Calculations on a surface P atom (bonded to 2 In, and to O of the adsorbate; 1.3 Å above the adsorbate-free surface's top heavy atom) beside intact adsorbed O2 on bare InP(110) (coverage 0.68 per nm²) with r2SCAN on r2SCAN+rVV10 geometries (remark: a bond of the surface opens) yield a ground-state partial charge on P from Bader analysis of 0.35 e and a final-state partial charge on P from Bader analysis, including the charge of the core hole of 0.24 e.
With DFT-r2SCAN, we obtain for a substitutional antimony dopant complexed with a substitutional phosphorus dopant in diamond-cubic germanium (at the measured lattice, charge 0, atom: P with 3 Ge at 2.34 to 2.35 Å, part of the defect) a ground-state q_Bader(P) of -0.60 e.